Simulation summary

The (001) surface plane of Pb₂O₃ (lead sesquioxide) (Pnma) (5.9 Å thick film) was studied in PBEsol, where its calculated E_gap equals 1.36 eV.
AuGaS₂ (R-3m) was studied in optB86b-vdW, where its calculated E_gap equals 0.68 eV.
Within PBEsol, Co₂Ni (I4₁/amd) is found to have a calculated E_gap of 0.00 eV.
Sn₂Ge₃C(100) surface (Imm2) (9.7 Å thick film) was studied in LDA (remark: doubtful: the gap is so narrow that the bands may be crossed or inverted), where its calculated E_gap equals 0.02 eV.
InGaS₂(100) surface (C2/c) (11.7 Å thick film) was studied in PBEsol, where its calculated E_gap equals 0.00 eV.
Sr₄Ag(001) surface (I4/m) (8.1 Å thick film) was studied in rev-vdW-DF2, where its calculated E_gap equals 0.00 eV.
Within SOGGA11-X, CaCuTeF (P4/nmm) is found to have a calculated E_gap of 4.38 eV.
Within WC, SrCd₂ (Imma) is found to have a calculated E_gap of 0.00 eV.